According to r²SCAN, Ba₂Pt₃InGa₄ [P4̄m2, no. 115] has a Vzz(Ba) of 2.46 ×10²¹ V/m², a η of the EFG at Ba of 0.16, a Ba quadrupolar coupling constant CQ (absolute value) of 14.0 MHz, a highest Ba NQR frequency of 7.04 MHz, a Vzz(In) of -8.02 ×10²¹ V/m² and a η of the EFG at In of 0.00.
According to r²SCAN, the 119Sn Mössbauer spectrum of TmPdSn [Pnma] has an isomer shift at Sn nuclei (CaSnO₃ or SnO₂ standard) of 1.63 mm/s, a quadrupolar splitting for Sn of -1.00 mm/s, a Vzz(Sn) of 12.1 ×10²¹ V/m² and a η of the EFG at Sn of 0.03.